Simulation summary

| compound | space group | case | functional | result |
|---|---|---|---|---|
| monazite europium phosphate | - | neutral oxygen-site vacancy (V_O) (site 2 of 4), supercell of 24 atoms | r2SCAN | average DOS within approximately ±0.4 eV of the Fermi level 0.300 states/eV per atom; spin polarization around the Fermi energy 100 %; net spin magnetic moment per cell 26 μ_B; max. atomic spin moment m_s 6.275 μ_B |
| MgPdNiIn | F-43m, #216 | copper dopant on a palladium site (Cu_Pd), x_Cu = 12.5% | r2SCAN | average DOS within approximately ±0.4 eV of the Fermi level 0.477 states/eV per atom |
| Sc2Rh5B2Ge | P4/mbm | Ta substituting for Sc, 1 in 8 | r2SCAN | average DOS within approximately ±0.4 eV of the Fermi level 0.294 states/eV per atom |
| Sr3Rh8B6 | Fmmm, #69 | neutral rhodium-site vacancy (V_Rh) (site 1 of 3), supercell of 34 atoms | PBEsol | average DOS within approximately ±0.4 eV of the Fermi level 0.295 states/eV per atom |
| GeSi12C3 | Cm, #8 | - | HISS+SOC | average DOS within approximately ±0.4 eV of the Fermi level 0.063 states/eV per atom |
| Sr3Ag8Sn | Cm, #8 | - | HSE06 | average DOS within approximately ±0.4 eV of the Fermi level 0.339 states/eV per atom |
| Ru2GeSn | P4/mmm, #123 | neutral ruthenium-site vacancy (V_Ru), supercell of 32 atoms | PBEsol | average DOS within approximately ±0.4 eV of the Fermi level 0.364 states/eV per atom |
| C15 TiCo2 | Fd-3m, #227 | niobium dopant on a cobalt site (Nb_Co), substitution level 1/16 | HSE06 | average DOS within approximately ±0.4 eV of the Fermi level 0.834 states/eV per atom |